According to r2SCAN+rVV10, the (10-14) surface of rhombohedral Sr2CuO2Cl (R-3m, rhombohedral) has an IP of 3.7 eV.
According to DFT (PBE), YOs3B2 (P6/mmm) has a formation enthalpy of -0.3 eV atom⁻¹.